Task: estimate the r2SCAN meta-GGA result for Ni2CoSb (P4/mmm).
Answer: sizes of spin moments (with spin-orbit coupling, Ni) 0.41 μB, sizes of spin moments (with spin-orbit coupling, Co) 1.33 μB and net spin moment (with spin-orbit coupling) 1.94 μB per formula unit